Computed values

With ωB97X-D3(BJ), we obtain for TS(MoO2I2 + NH3 → Mo(NH2O)(OH)I2, gas-phase addition) (triplet path, step 1 of 2) a magnitude of the imaginary frequency of 1059 cm-1, a I-H distance (additional bond between the two reactants) of 2.61 Å, a I-H Mayer bond order (additional bond between the two reactants) of 0.14, a O-N distance (additional bond between the two reactants) of 1.66 Å, a O-N Mayer bond order (additional bond between the two reactants) of 0.64 and a total Hirshfeld charge on the first reactant's atoms of -0.50 e.

Calculations on the Σ33 (118)[1-10] symmetric tilt grain boundary in bcc Ta with PBEsol (remark: the same calculation in r2SCAN missed its lab check) yield a grain boundary energy of 1.278 J/m².

Calculations on an O atom (of a hydroxyl; neighbours Zn at 1.96 Å (which has 4 O), In at 2.17 Å (6 O); H at 0.983 Å; 0.98 Å from the defect) at interstitial H (charge +1; as a hydroxyl; nearest metals Zn at 2.3 Å, Ga at 2.4 Å, In at 2.5 Å, In at 2.8 Å and Zn at 3.0 Å) in a-InGaZnO4 obtained at a quenching rate of 3 K ps⁻¹ with HSE06 ΔSCF on r2SCAN geometries (remark: a learned potential made the glass; includes a lasting rearrangement of the glass; without the cell's charged background, about 0.2 eV higher per unit of positive charge) yield a core-level O 1s binding-energy shift (relative to its element's mean in the defect-free film) of 0.82 eV.

With harmonic transition-state theory on RPBE//rev-vdW-DF2, we obtain for *CHC(O)CHO + *O → *CHC(O)CO + *OH on Cu(111) a log10 of the forward rate constant in s⁻¹ (200 °C, per site at unit coverages) of 3.9, a log10 of the forward rate constant in s⁻¹ (300 °C, per site at unit coverages) of 5.5, a log10 of the forward rate constant in s⁻¹ (400 °C, per site at unit coverages) of 6.7 and a log10 of the backward rate constant in s⁻¹ (300 °C, per site at unit coverages) of 5.0.

Calculations on one K atom on free-standing monolayer 1H-TaS2 with one S vacancy in the upper face with RPBE on rev-vdW-DF2 geometries (remark: the same calculation in r2SCAN+rVV10 missed its lab check; a site away from the opening is lower) yield a binding energy (at its deepest site, against the free atom, positive if bound) of 2.68 eV and an energy relative to an adatom on the pristine sheet (at its deepest site) of 0.32 eV.

Calculations on polar orthorhombic (Pca21) HfO2 with Al on 6.25% of the cation sites and compensating vacancies on 1.56% of the O sites ((111) film at -1% biaxial strain, one quasi-random Hf30Al2O63 cell, single domain, axis 1 the long one and 3 along the polarization as counted from fluorite) with PBEsol (remark: not checked against measurements) yield an elastic constant C11 of 358 GPa, an elastic constant C22 of 397 GPa, an elastic constant C33 of 399 GPa, an elastic constant C23 of 137 GPa, an elastic constant C13 of 117 GPa and an elastic constant C12 of 146 GPa.

Calculations on layered hexagonal (held flat) GaN with Ca on 25% of the cation sites and Ti on 25% of the cation sites (stress-free, one quasi-random Ga24Ca12Ti12N48 cell) with r2SCAN (remark: not checked against measurements) yield an energy relative to the wurtzite phase of 201.9 meV per formula unit.

With HSE06, we obtain for a calcium interstitial (Ca_i) in Si (net spin 1 μB at charge +1 and 2 μB at charge 0) (remark: the spin is unsure; depends on the cell's size; from an extrapolated curve; such barriers missed their lab check, and real ones can be far lower) a classical capture barrier from the configuration-coordinate curves (electron capture at charge +1) of 0.01 eV.

With scalar-relativistic r2SCAN, we obtain for the H–Y pair (neutral atoms, isolated) (lowest electronic state found, relative to the separate atoms) (remark: not checked against measurements) an interaction energy (0.6 Å apart) of 65.32 eV, an interaction energy (0.7 Å apart) of 39.49 eV, an interaction energy (0.8 Å apart) of 24.39 eV, an interaction energy (0.9 Å apart) of 15.18 eV, an interaction energy (1 Å apart) of 9.296 eV and an interaction energy (1.1 Å apart) of 5.366 eV.

Calculations on gaseous AlF(C2H5)2 with rev-vdW-DF2//r2SCAN+rVV10 (remark: only r2SCAN+rVV10 has a lab check's verdict) yield a dimerisation energy (per dimer, negative if bound) of -1.75 eV.

With PBE0-D3(BJ)/SMD//B3LYP-D4, we obtain for hydrolysis of the Ge–O bond of Ge(OH)2F-OSiH3 (a cluster model of SiGe oxide) in aqueous solution (3 further explicit waters, in pure water, associative path) (remark: this method missed its lab check) a Gibbs energy barrier at 25 °C (largest rise from the reactants or any minimum reached first) of 25.3 kJ/mol and a log10 of the Eyring rate per bond in s⁻¹ (25 °C, in pure water) of 8.4.

Calculations on substitutional tantalum on the hafnium site (Ta_Hf) in ferroelectric orthorhombic HfO2 (net spin 1 μB at charge 0 and 2 μB at charge -1) with HSE06 yield a mass-weighted displacement ΔQ between the charge states (0/-1) of 1.50 amu^½ Å and a largest displacement of an atom between the charge states (0/-1) of 0.13 Å.